When tetragonal ordered GeS₀.₂₅Se₀.₂₅Te₀.₅ [I-42m, #121] is calculated with HSE06, the calculated band gap is 0.00 eV.